Calculated properties

According to r²SCAN, an In atom (bonded to 5 O; to 6 O without the defect; 2.33 Å from the defect) at an O vacancy holding two H (charge +2; as one H on metal and a hydroxyl; the missing O was bonded to 2 In and 1 Ga; nearest metals Ga at 1.7 Å, In at 2.0 Å, In at 2.3 Å, In at 3.6 Å and Zn at 4.6 Å) in low-density amorphous InGaZnO4 (4.75 g/cm³) (remark: such values missed their lab check, which had only other elements; a learned potential made the glass) has a nuclear quadrupole interaction constant C_Q(¹¹⁵In) of 267 MHz and a quadrupole asymmetry parameter η of 0.74.